Q: What does optB86b-vdW on r²SCAN geometries give for diffusion of N-site Co via N vacancies in tetragonal TiTaN2 [I41/amd] (an ordered alloy) (remark: the same calculation in r2SCAN missed its lab check)?
A: The diffusion activation energy at constant vacancy concentration is 2.05 eV.

Task: estimate the PBEsol on r²SCAN geometries result for vacancy-mediated Ru diffusion in hexagonal VN [P-6m2] (on V's site, paired with a vacancy of V) (remark: the same calculation in r2SCAN missed its lab check).
Answer: diffusion activation energy at constant vacancy concentration 2.56 eV

Q: What does PBEsol on r²SCAN geometries give for vacancy-mediated Co diffusion in hexagonal TaN [P-6m2] (on N's site, paired with a vacancy of N) (remark: the same calculation in r2SCAN missed its lab check; a lower path may be missing)?
A: The diffusion activation energy at constant vacancy concentration is 1.93 eV.

Task: estimate the r²SCAN result for vacancy-mediated Cu diffusion in cubic TaC [Fm-3m] (on C's site, paired with a vacancy of C) (remark: this method missed its lab check).
Answer: diffusion activation energy at constant vacancy concentration 2.74 eV

Task: estimate the RPBE on r²SCAN geometries result for vacancy-mediated Mg diffusion in orthorhombic TiSi2 [Fddd] (on Si's site, paired with a vacancy of Si, axes a < b < c) (remark: the same calculation in r2SCAN missed its lab check).
Answer: diffusion activation energy at constant vacancy concentration 0.61 eV

Q: What does PBEsol on r²SCAN geometries give for Li migration by the vacancy mechanism in ZrN [Fm-3m] (on Zr's site, paired with a vacancy of Zr) (remark: the same calculation in r2SCAN missed its lab check)?
A: The diffusion activation energy at constant vacancy concentration is 3.49 eV.

Task: estimate the RPBE on r²SCAN geometries result for Li migration by the vacancy mechanism in NiAl [Pm-3m] (on Ni's site, paired with a vacancy of Ni) (remark: the same calculation in r2SCAN missed its lab check; an upper bound).
Answer: diffusion activation energy at constant vacancy concentration 2.41 eV

Task: estimate the optB86b-vdW on r²SCAN geometries result for vacancy-mediated Al diffusion in tetragonal WSi2 [I4/mmm] (on Si's site, paired with a vacancy of Si) (remark: the same calculation in r2SCAN missed its lab check; may not be converged with the cell's size).
Answer: diffusion activation energy at constant vacancy concentration 0.75 eV